DFT results

Q: What does rev-vdW-DF2 give for the reaction Mo((CH3)3CN)2Cl2* + Zn* → Mo((CH3)3CN)2Cl* + ZnCl* on Mo(110) precovered with 14.3 Zn per nm² (1.75 nm² cell)?
A: The Mo-Cl distance in the transition state (breaking bond) is 2.72 Å, the Cl-Zn distance in the transition state (forming bond) is 2.86 Å, the magnitude of the transition state's imaginary frequency (rigid slab) is 14 cm-1 and the net Bader charge on the adsorbate in the transition state is -0.80 e.